DFT results

Q: What does rev-vdW-DF2 give for pseudomorphic Rh on Ni(111) (remark: the same calculation in r2SCAN+rVV10 missed its lab check on wetting)?
A: The differential formation energy per atom of monolayer 3 (reference: unstrained bulk metal) is 0.52 eV.